Mg4In3Al (P4/mmm) by vdW-DF-cx -> density of states within about 0.4 eV of the Fermi level 0.379 states/eV per atom
Tl2LaRbBr6 (R3), substitutional Se on the Br site (2-fold site), Se doping level: 8.33% by HSE06 -> calculated widest gap near the Fermi level 2.941 eV, calculated gap between filled and empty levels 1.283 eV, net spin moment of the cell 1 μB, largest spin moment on one atom 0.479 μB
RhZnYGe2 (I-4m2) by HSE06 -> density of states within about 0.2 eV of the Fermi level 0.286 states/eV per atom
PbLaO (P4/nmm) by r2SCAN -> volume 24 Å³/atom
Zr4PdPt3In8 (I4/mmm) by PET-OMat-S (machine-learned potential) -> formation energy -0.4 eV/atom
Pd2Co(0 1 0) surface (Immm), film 9.2 angstroms in thickness by r2SCAN -> magnetic moment 0.9 μB/atom
In2Ca2S5 (P-3m1), two-dimensional structure, 1L nanosheet by rSCAN (remark: doubtful: it includes the strain energy of another functional's geometry) -> formation energy -1.5 eV/atom
Al2AgAu2Mg(10-10) surface (P-3m1), film 3.9 angstroms in thickness by BLYP -> calculated band gap 0.0 eV
Pd4AuCu, (110) film, about 12 Å thick, with Li for the outermost Au by PBEsol -> density of states within about 0.2 eV of the Fermi level 1.319 states/eV per atom
NaGeP (R3m), neutral Na self-interstitial, 48-atom simulation cell by r2SCAN (remark: doubtful: the result may have an error that comes from the set-up or the analysis) -> largest shift of a host atom 2.117 Å
RaBe2P2 (I4/mmm), (100) surface, 11.3 Å film by r2SCAN -> calculated band gap 0.7 eV
Cu2Pt3W (P4/mmm) by PBEsol -> density of states within about 0.4 eV of the Fermi level 0.611 states/eV per atom